Calculations on BaBi2O4 (C2/m) (at 1.5 GPa) with r2SCAN+D3(BJ)-ATM yield a volume per atom of 18.2 Å³ per atom.

With PET-OMat-S (machine-learned potential), we obtain for Ge4MoTi6W (C2/m) a volume per atom of 15.7 Å³ per atom.

With rVV10, we obtain for ordered Nb2Te0.25S0.75 (I4mm) a volume per atom of 19.6 Å³ per atom.

Calculations on Ba2OS (R-3m) with HSE06 yield a volume per atom of 26.4 Å³ per atom.

Calculations on BaCdSe2 (P63/mmc) with HSE06 yield a volume per atom of 28.8 Å³ per atom.

With optB88-vdW, we obtain for Rb3Cd2Cl7 (I4/mmm) a volume per atom of 30.6 Å³ per atom.

Calculations on InGa2AlAs4 (Amm2) (-1% uniaxial strain along [100]) with PBEsol yield a volume per atom of 23.9 Å³ per atom.

With vdW-DF2, we obtain for CIN (R3m) a volume per atom of 27.6 Å³ per atom.

Calculations on Be5CdS5Se (P3m1) with r2SCAN yield a volume per atom of 16.5 Å³ per atom.

With PBEsol, we obtain for C2CdN4Zn (P2/m) a volume per atom of 11.8 Å³ per atom.

With PET-OMAD-S+D3(BJ) (machine-learned potential), we obtain for Al2SSe2 (C2/m) a volume per atom of 21.2 Å³ per atom.

Calculations on C4MoV4 (I4/m) with SCAN+rVV10 yield a volume per atom of 9.9 Å³ per atom.